Simulation summary

At the revTPSS level, hafnium zirconate(001) (P21/c) (10.7 Å thick film) shows an electron affinity χ of 2.7 eV.
At the DFT-PBE level, the (100) surface of Cd3Hg2SeTe4 (I-4m2) (4.6 Å film) shows a specific surface energy of 0.1 J/m2.
At the RPBE level, Pt2GeSi(100) (Pmma) (7.5 Å thick film) shows a density of states within about 0.2 eV of the Fermi energy of 0.300 states/eV per atom.
At the DFT-PBEsol level, Ta3NbN4 (C2) shows a K0 of 357 GPa.
At the DFT-r2SCAN level, zirconium silicon sulfide (P4/nmm) shows a length of lattice vector a of 3.549 Å, a c-axis length of 8.142 Å, a crystallographic density Dx of 4.901 g cm⁻³, a mean nearest-neighbour (NN) spacing of 2.611 Å and a min. internuclear distance of 2.510 Å. In the lab, it shows a = 3.55 Å (tetragonal) and a density of 4.91 g/cm³ (tetragonal, directly measured density).
According to DFT-PBEsol, an isolated sheet of In2TeSe has a length of lattice vector a of 4.147 Å and a geometric thickness (center to center of the outermost atoms) of 5.431 Å.
At the DFT-PBEsol level, beta-NaFeO2-type zinc germanium dinitride(100) (13.6 Å thick film) shows a mean nearest-neighbour (NN) spacing of 1.870 Å, a film thickness t from the outermost nuclear positions of 12.11 Å and a min. internuclear distance of 1.772 Å.
According to DFT-PBEsol, the (11-20) surface of AuAg6 (R-3) (7.6 Å film) has a work function Φ of 4.2 eV.
At the DFT-PBEsol level, In3Al2P5 (R3m) (remark: without LO-TO splitting) shows a top zone-centre optical mode of 439 cm⁻¹.
According to rev-vdW-DF2, an isolated sheet of ScGe2SbSe5 (P3m1) (N = 2 layers) has an energy of cleavage of 0.5 J/m2.
According to DFT-PBEsol, the (110) surface of Cs2GeF6 (Fm-3m) (9.7 Å film) has an electron affinity χ of 2.1 eV.
According to DFT-PBE, Pd5PtGa2 (I4/mmm) (remark: doubtful) has a density of states within about 0.4 eV of the Fermi energy of 0.745 states/eV per atom.